First-principles data

an interstitial O2 molecule in amorphous InGaZnO4 (cooled at 270 K/ps), at a site beside a void where it rests at charge 0 as a triplet O2 molecule, with O bonded to no metal, and O bonded to In at 2.59 Å
functional: hybrid DFT (HSE06)
remark: a learned potential made the glass; not checked against measurements, and a related check on crystals missed; one site in one model
transition level below conduction band (0/-2): 0.58 eV
transition level below conduction band (0/-1): 1.07 eV
transition level below conduction band (-1/-2): 0.09 eV